Computed values

compound  symmetry  case  theory  remark  result
alpha-quartz silicon dioxide  -  P(O) defect, net magnetization 0 μB (q = +5), 1 μB (q = +4)  HSE06  it has rearranged away from the named sites; an unsure charge correction; one vibration describes it poorly; such barriers missed their lab check, and real ones can be far lower  Marcus electron-capture barrier, q = +5 1.81 eV; classical barrier for hole capture at charge state +4 (configuration-coordinate diagram) 0.06 eV; Marcus hole-capture barrier, q = +4 0.11 eV
beta-silicon nitride  -  Ag(Si) defect, net magnetization 2 μB (q = -1), 1 μB (q = -2)  HISS  such barriers missed their lab check, and real ones can be far lower  Marcus hole-capture barrier, q = -2 0.95 eV
monoclinic hafnia  P21/c  La(Hf)-Vac(O), O site, CN = 3 (Hf), d_avg = 2.08 Å, M = 1 μB (q = +2), 0 μB (q = +1)  HISS  the host also self-traps holes; from an extrapolated curve; such barriers missed their lab check, and real ones can be far lower  Marcus hole-capture barrier, q = +1 0.12 eV
silicon  -  Ga(Si)-Pt(Si), net magnetization 1 μB (q = 0), 0 μB (q = -1)  HSE06  the spin is unsure; such barriers missed their lab check, and real ones can be far lower  Marcus electron-capture barrier, q = 0 0.07 eV; Marcus hole-capture barrier, q = -1 0.45 eV
germanium  -  O(Ge) defect, net magnetization 0 μB (q = 0), 1 μB (q = -1)  r²SCAN  it has rearranged away from the named sites; depends on the cell's size; such barriers missed their lab check, and real ones can be far lower  Marcus electron-capture barrier, q = 0 0.20 eV; Marcus hole-capture barrier, q = -1 0.03 eV
4H-silicon carbide  -  O(i) defect, total magnetic moment 1 μB for q = +1 and 0 μB for q = 0, metastable configuration at q = 0  DD-r²SCAN  other motions may carry the capture; from an extrapolated curve; such barriers missed their lab check, and real ones can be far lower  Marcus electron-capture barrier, q = +1 0.35 eV
zinc-blende Si0.5Ge0.5  -  W(i) defect, ordered alloy, total magnetic moment 1 μB for q = +1 and 0 μB for q = 0  HSE06  other motions may carry the capture; such barriers missed their lab check, and real ones can be far lower  Marcus electron-capture barrier, q = +1 1.31 eV
monoclinic zirconium dioxide  P21/c  S(O) defect, O site, CN = 3 (Zr), d_avg = 2.09 Å, M = 1 μB (q = +1), 0 μB (q = 0)  r²SCAN  it has rearranged away from the named sites; one charge is never the lowest (negative U); the host also self-traps holes; such barriers missed their lab check, and real ones can be far lower  Marcus hole-capture barrier, q = 0 0.00 eV